With r2SCAN meta-GGA, we obtain for YRh2Ga (Fm-3m) an elastic constant (C11) of 235 GPa, an elastic constant (C12) of 111 GPa and an elastic constant (C44) of 47.5 GPa.

Calculations on K2Mn3V2O8(OH)2 (C2/m, monoclinic) with r2SCAN+U yield an elastic constant (C44) of 32.4 GPa, an elastic constant (C55) of 20.2 GPa, an elastic constant (C66) of 21.1 GPa, an elastic constant (C15) of 0.6 GPa, an elastic constant (C25) of -7.9 GPa and an elastic constant (C35) of -11.3 GPa.

With r2SCAN meta-GGA, we obtain for Sr3Al3Si2 (Cmcm, orthorhombic) an elastic constant (C11) of 106 GPa, an elastic constant (C12) of 26.1 GPa, an elastic constant (C13) of 28.0 GPa, an elastic constant (C22) of 78.6 GPa, an elastic constant (C23) of 26.1 GPa and an elastic constant (C33) of 83.0 GPa.

Calculations on zinc blödite (Na2Zn(SO4)2·4H2O) with r2SCAN meta-GGA yield an elastic constant (C44) of 21.9 GPa, an elastic constant (C55) of 20.8 GPa, an elastic constant (C66) of 29.0 GPa, an elastic constant (C15) of -1.9 GPa, an elastic constant (C25) of -1.6 GPa and an elastic constant (C35) of 2.7 GPa.

Calculations on P2N7H12Br (P-1) with r2SCAN+rVV10 yield an elastic constant (C11) of 18.9 GPa, an elastic constant (C12) of 11.5 GPa, an elastic constant (C13) of 12.5 GPa, an elastic constant (C22) of 30.4 GPa, an elastic constant (C23) of 15.3 GPa and an elastic constant (C33) of 39.4 GPa.

Calculations on C4H12N4O6 (C2/c) with r2SCAN+rVV10 yield an elastic constant (C46) of 3.0 GPa.

With r2SCAN meta-GGA, we obtain for Ta2NbWCo2 (Fmm2) an elastic constant (C44) of 93.9 GPa, an elastic constant (C55) of 95.1 GPa and an elastic constant (C66) of 97.2 GPa.

With r2SCAN meta-GGA, we obtain for ScTi3Zn4 (P4/mmm, tetragonal) an elastic constant (C11) of 214 GPa, an elastic constant (C12) of 6.1 GPa, an elastic constant (C13) of 89.4 GPa, an elastic constant (C33) of 136 GPa, an elastic constant (C44) of 93.7 GPa and an elastic constant (C66) of 19.9 GPa.

With r2SCAN meta-GGA, we obtain for ATO-type aluminum orthophosphate an elastic constant (C15) of -4.9 GPa.

With r2SCAN+rVV10, we obtain for Al2Se2S (Imm2, orthorhombic) an elastic constant (C11) of 101 GPa, an elastic constant (C12) of 4.9 GPa, an elastic constant (C13) of 21.6 GPa, an elastic constant (C22) of 90.0 GPa, an elastic constant (C23) of 23.1 GPa and an elastic constant (C33) of 47.3 GPa.

With r2SCAN meta-GGA, we obtain for Au (Im-3m) (remark: elastically unstable) an elastic constant (C11) of 145 GPa, an elastic constant (C12) of 155 GPa and an elastic constant (C44) of 55.3 GPa.

With r2SCAN meta-GGA, we obtain for MgNi2Sb (Fm-3m) an elastic constant (C11) of 157 GPa, an elastic constant (C12) of 114 GPa and an elastic constant (C44) of 75.7 GPa.

Calculations on Sc7Ga3N2 (Cmmm) with r2SCAN meta-GGA yield an elastic constant (C44) of 65.9 GPa, an elastic constant (C55) of 82.6 GPa and an elastic constant (C66) of 55.4 GPa.

With r2SCAN+U, we obtain for BaMo(PO4)2 (P-1, triclinic) an elastic constant (C45) of -3.1 GPa, an elastic constant (C46) of 2.1 GPa and an elastic constant (C56) of -1.7 GPa.

Calculations on BaLaBS4 (P21/m, monoclinic) with r2SCAN meta-GGA yield an elastic constant (C11) of 75.1 GPa, an elastic constant (C12) of 25.3 GPa, an elastic constant (C13) of 33.7 GPa, an elastic constant (C22) of 88.3 GPa, an elastic constant (C23) of 30.9 GPa and an elastic constant (C33) of 93.8 GPa.

Calculations on Mg4AgIn2 (Cmmm) with r2SCAN meta-GGA yield an elastic constant (C11) of 62.0 GPa, an elastic constant (C12) of 44.3 GPa, an elastic constant (C13) of 28.1 GPa, an elastic constant (C22) of 90.3 GPa, an elastic constant (C23) of 25.9 GPa and an elastic constant (C33) of 75.6 GPa.

With r2SCAN+U, we obtain for LaNi2O4 (C2/c, monoclinic) an elastic constant (C44) of 66.3 GPa, an elastic constant (C55) of 65.1 GPa, an elastic constant (C66) of 46.8 GPa, an elastic constant (C15) of 29.1 GPa, an elastic constant (C25) of 14.4 GPa and an elastic constant (C35) of 3.0 GPa.

With r2SCAN+rVV10, we obtain for Rb3Au3Cl8 (C2/c, monoclinic) an elastic constant (C11) of 27.5 GPa, an elastic constant (C12) of 17.3 GPa, an elastic constant (C13) of 15.1 GPa, an elastic constant (C22) of 25.8 GPa, an elastic constant (C23) of 16.8 GPa and an elastic constant (C33) of 28.8 GPa.

With r2SCAN+rVV10, we obtain for ordered LaSe0.75S0.25 (Cmmm, orthorhombic) an elastic constant (C44) of 18.6 GPa, an elastic constant (C55) of 84.3 GPa and an elastic constant (C66) of 19.5 GPa.

Calculations on Cu2VO3(PO4) (Cm, monoclinic) with r2SCAN meta-GGA yield an elastic constant (C44) of 75.5 GPa, an elastic constant (C55) of 47.9 GPa, an elastic constant (C66) of 17.8 GPa, an elastic constant (C15) of 12.2 GPa, an elastic constant (C25) of 25.8 GPa and an elastic constant (C35) of 46.0 GPa.

With r2SCAN meta-GGA, we obtain for Y2Pt5Si2 (P4/mmm, tetragonal) an elastic constant (C11) of 223 GPa, an elastic constant (C12) of 116 GPa, an elastic constant (C13) of 147 GPa, an elastic constant (C33) of 259 GPa, an elastic constant (C44) of 86.2 GPa and an elastic constant (C66) of 36.8 GPa.

With r2SCAN meta-GGA, we obtain for V2WPt8 (C2/m, monoclinic) an elastic constant (C44) of 137 GPa, an elastic constant (C55) of 77.1 GPa, an elastic constant (C66) of 142 GPa, an elastic constant (C15) of -12.5 GPa, an elastic constant (C25) of 6.0 GPa and an elastic constant (C35) of 19.7 GPa.

With r2SCAN meta-GGA, we obtain for MgRuCuZn (Pmmm, orthorhombic) an elastic constant (C44) of 64.7 GPa, an elastic constant (C55) of 91.0 GPa and an elastic constant (C66) of 118 GPa.

With r2SCAN meta-GGA, we obtain for Ta8W2Ru (C2/m, monoclinic) an elastic constant (C46) of -20.9 GPa.